Calculated properties

RhCl(CO)2 on the Si-terminated RhSi(011) surface (MnP type, axes b < a < c) with a precoverage of 7.6 I per nm², simulation cell of 1.58 nm² in the surface plane; rev-vdW-DF2 (remark: this method missed its lab check on clean surfaces); adsorption energy, with more negative values meaning stronger binding -1.31 eV
H2O on PF3-precovered Mo(110) (3.6 PF3/nm²), simulation cell of 1.12 nm² in the surface plane; r²SCAN+rVV10//rev-vdW-DF2 (remark: the same calculation in rev-vdW-DF2 missed its lab check on clean surfaces); adsorption energy, with more negative values meaning stronger binding -1.09 eV; ΔΔE_ads vs. clean surface (positive = weaker binding) -0.30 eV
Al(C2H5)3 adsorbed on η2-CuAl(001) terminated by Al and Cu (axes b < c < a); RPBE//rev-vdW-DF2 (remark: the same calculation in rev-vdW-DF2 missed its lab check; some starts fell apart, so it may be short-lived); adsorption energy, with more negative values meaning stronger binding -0.22 eV; formation energy relative to Al(s), CH4(g) and H2(g) 4.74 eV
Pt(CH3)2(CO)2 adsorbed on Si-terminated PtSi(011) (b < a < c) precovered with 5.7 Cl nm⁻², simulation cell of 1.58 nm² in the surface plane; rev-vdW-DF2 (remark: this method missed its lab check on clean surfaces; the surface itself rearranges); adsorption energy, with more negative values meaning stronger binding -0.38 eV